Computed values

Formula; System; Functional; Remark; Result
V,N-codoped polar orthorhombic HfO2 (Pca2₁) with V on 12.5% of cation sites and N on 6.25% of anion sites; fully relaxed, one Hf28V4O60N4 special quasirandom structure (SQS), single-domain, x_1 along the long axis and x_3 along P, with P referenced to fluorite; DFT (LDA); not checked against measurements; "piezoelectric stress constant e33 -2.65 C/m²; piezoelectric stress constant e31 -4.43 C/m²; piezoelectric stress constant e32 -2.97 C/m²; piezoelectric stress constant e15 -0.70 C/m²; piezoelectric stress constant e24 0.52 C/m²"
wurtzite-type GaN with strontium substituted on 25% and silicon on 25% of the cation sites; σ = 0, monodomain, single SQS configuration, Ga24Sr12Si12N48; r2SCAN+rVV10; "not checked against measurements; functionals disagree widely"; piezoelectric stress constant e33 0.36 C/m²
polar orthorhombic (Pca21) Hf0.5Zr0.5O2 with Sr on 6.25% of the cation sites and Nb on 12.5% of the cation sites; stress-free, one quasi-random Hf13Zr13Nb4Sr2O64 cell, single domain, axis 1 the long one and 3 along the polarization as counted from fluorite; r2SCAN+rVV10; not checked against measurements; "piezoelectric stress constant e33 -1.26 C/m²; piezoelectric stress constant e31 -2.17 C/m²; piezoelectric stress constant e32 -2.13 C/m²; piezoelectric stress constant e15 -0.16 C/m²; piezoelectric stress constant e24 0.98 C/m²"
Sn-substituted Pca2₁ ZrO2, 6.25% of cation sites; biaxially strained (-2%) (001) film, one Zr30Sn2O64 special quasi-random supercell, monodomain state, direction 1 the long axis and direction 3 the polar axis, with P measured from fluorite; DFT (LDA); not checked against measurements; "piezoelectric stress constant e33 -1.29 C/m²; piezoelectric stress constant e31 -0.85 C/m²; piezoelectric stress constant e32 -1.87 C/m²; piezoelectric stress constant e15 -0.05 C/m²; piezoelectric stress constant e24 0.84 C/m²"
polar orthorhombic (Pca21) ZrO2 with Tb on 18.8% of the cation sites and compensating vacancies on 4.69% of the O sites; fully relaxed, one Zr26Tb6O61 special quasirandom structure (SQS), single-domain, x_1 along the long axis and x_3 along P, with P referenced to fluorite; r2SCAN+rVV10; "not checked against measurements; the polar phase is strongly distorted; a more distorted form of the stress-free polar phase is lower"; "piezoelectric stress constant e33 -0.31 C/m²; piezoelectric stress constant e31 0.40 C/m²; piezoelectric stress constant e32 -0.42 C/m²; piezoelectric stress constant e15 0.18 C/m²; piezoelectric stress constant e24 0.78 C/m²"
polar orthorhombic (Pca21) ZrO2 with Nd on 6.25% of the cation sites and compensating vacancies on 1.56% of the O sites; biaxially strained (+2%) (111) film, one Zr30Nd2O63 special quasi-random supercell, monodomain state, direction 1 the long axis and direction 3 the polar axis, with P measured from fluorite; DFT (LDA); not checked against measurements; "piezoelectric stress constant e33 -1.73 C/m²; piezoelectric stress constant e31 -1.60 C/m²; piezoelectric stress constant e32 -1.98 C/m²; piezoelectric stress constant e15 -0.22 C/m²; piezoelectric stress constant e24 0.81 C/m²"
polar orthorhombic (Pca21) ZrO2 with La on 9.38% of the cation sites and V on 9.38% of the cation sites; stress-free, one quasi-random Zr26La3V3O64 cell, single domain, axis 1 the long one and 3 along the polarization as counted from fluorite; r2SCAN+rVV10; "not checked against measurements; the polar phase is strongly distorted"; "piezoelectric stress constant e33 -1.69 C/m²; piezoelectric stress constant e31 -3.62 C/m²; piezoelectric stress constant e32 -2.78 C/m²; piezoelectric stress constant e15 -0.37 C/m²; piezoelectric stress constant e24 0.98 C/m²"
polar orthorhombic (Pca21) Hf0.5Zr0.5O2 with Tm on 6.25% of the cation sites and compensating vacancies on 1.56% of the O sites; fully relaxed, one Hf15Zr15Tm2O63 special quasirandom structure (SQS), single-domain, x_1 along the long axis and x_3 along P, with P referenced to fluorite; DFT-HSE06; not checked against measurements; "piezoelectric stress constant e33 -1.17 C/m²; piezoelectric stress constant e31 -1.57 C/m²; piezoelectric stress constant e32 -1.45 C/m²; piezoelectric stress constant e15 -0.25 C/m²; piezoelectric stress constant e24 0.57 C/m²"
wurtzite ZnO doped with Ga (12.5% of cation sites), charge-compensated by cation vacancies (6.25% of cation sites); σ = 0, monodomain, single SQS configuration, Zn39Ga6O48; r2SCAN+rVV10; not checked against measurements; "piezoelectric stress constant e33 1.39 C/m²; piezoelectric stress constant e31 -0.51 C/m²; piezoelectric stress constant e15 -0.46 C/m²; substrate-clamped piezoelectric coefficient (e31,f) -1.25 C/m²"
Sc/P co-substituted Pca2₁ HfO2 (Sc on 6.25% of cation sites, P on 6.25% of cation sites); fully relaxed, one Hf28Sc2P2O64 special quasirandom structure (SQS), single-domain, x_1 along the long axis and x_3 along P, with P referenced to fluorite; DFT-HSE06; not checked against measurements; "piezoelectric stress constant e33 -1.58 C/m²; piezoelectric stress constant e31 -2.22 C/m²; piezoelectric stress constant e32 -1.70 C/m²; piezoelectric stress constant e15 -0.70 C/m²; piezoelectric stress constant e24 0.54 C/m²"
wurtzite AlN:Mg,Hf (25 cation% Mg, 25 cation% Hf, substituted as whole cation columns along c); fully relaxed Al24Mg12Hf12N48 supercell, single-domain; r2SCAN+rVV10; not checked against measurements; "piezoelectric stress constant e33 3.01 C/m²; piezoelectric stress constant e31 -0.84 C/m²; piezoelectric stress constant e15 -0.20 C/m²; substrate-clamped piezoelectric coefficient (e31,f) -2.68 C/m²"
Ca/W co-substituted Pca2₁ HfO2 (Ca on 6.25% of cation sites, W on 6.25% of cation sites); fully relaxed, one Hf28Ca2W2O64 special quasirandom structure (SQS), single-domain, x_1 along the long axis and x_3 along P, with P referenced to fluorite; DFT-r2SCAN; not checked against measurements; "piezoelectric stress constant e33 -1.39 C/m²; piezoelectric stress constant e31 -2.31 C/m²; piezoelectric stress constant e32 -1.57 C/m²; piezoelectric stress constant e15 -0.34 C/m²; piezoelectric stress constant e24 0.63 C/m²"